Formula & Space group & Functional & Real part of the dielectric function at 633 nm & Imaginary part of the relative permittivity at 633 nm \\
\hline
Ag8 Al4 Zn1 & C2/m & r2SCAN meta-GGA & -15 & 18 \\
NbNiAl & I4mm & r2SCAN meta-GGA & 5.2 & 20 \\
Al3 Mn1 Rh2 & P4/mmm & r2SCAN meta-GGA & 0.90 & 17 \\
Bi2 La1 Rh2 & P21/m & r2SCAN meta-GGA & 0.48 & 14 \\